First-principles data

* freestanding Hf₀.₅Zr₀.₅O₂ membrane with (111) faces and 6 cation layers, derived from the polar oIII polymorph (Pca2_1), polar axis c, Hf and Zr in alternate planes, with 1 × (OH⁻ added on the positive face and H⁺ added on the negative face), doped with 1 Si for Hf per 45 Å² cell, dopants in the middle layers: r2SCAN+rVV10 (remark: not checked against measurements) Si solution energy E_sol (α-cristobalite as source, monoclinic HfO₂ as by-product) 2.155 eV per Si